DFT results

| formula | symmetry | case | functional | mean distance from S to 4 Ga neighbours (for the defect's S, 64-site cell, one k-point) [Å] | net spin moment [μB] |
|---|---|---|---|---|---|
| zincblende GaAs | F-43m | nearest-neighbor Ga_{As}–S_{As} pair, Cs-symmetric defect, net charge 0 | r²SCAN | 2.482 | 1 |